DFT results

We ran PBE+D3 on rutile GeO2 (space group P42/mnm) (started as Pnnm) and found that its energy relative to the rutile structure is 0.000 meV/atom.
When ruthenium dioxide (space group No. 205) is calculated with revPBE (remark: doubtful: it includes the strain energy of another functional's geometry), the energy relative to the rutile structure is 91.70 meV/atom.
We ran DFT-LDA on titanium dioxide (space group No. 62) (remark: doubtful: it includes the strain energy of another functional's geometry) and found that its energy relative to the rutile structure is 91.36 meV/atom.
We ran DFT-LDA on palladium dioxide (space group No. 141) (remark: doubtful: it includes the strain energy of another functional's geometry) and found that its energy relative to the rutile structure is 183.1 meV/atom.
When hafnium oxide (space group No. 141) is calculated with r²SCAN, the energy relative to the rutile structure is 366.5 meV/atom.
We ran r²SCAN on rhodium dioxide (space group No. 141) (remark: doubtful: it includes the strain energy of another functional's geometry) and found that its energy relative to the rutile structure is 238.7 meV/atom.
When tin dioxide (space group No. 154) is calculated with DFT-LDA (remark: doubtful: it includes the strain energy of another functional's geometry), the energy relative to the rutile structure is 506.0 meV/atom.
When alpha-PbO2-type zinc fluoride is calculated with r²SCAN, the energy relative to the rutile structure is 2.35 meV/atom.
We ran DFT-LDA on magnesium hydride (space group No. 205) and found that its energy relative to the rutile structure is 16.54 meV/atom.
When rutile magnesium fluoride (space group No. 136) (Pnnm before geometry optimization) is calculated with SevenNet-l3i5 (machine-learned potential), the energy relative to the rutile structure is 0.000 meV/atom.
We ran GGA-PBE on β-PtO2 (space group Pnnm) and found that its energy relative to the rutile structure is -38.89 meV/atom.
We ran WC on anatase iridium oxide (remark: doubtful: it includes the strain energy of another functional's geometry) and found that its energy relative to the rutile structure is 303.1 meV/atom.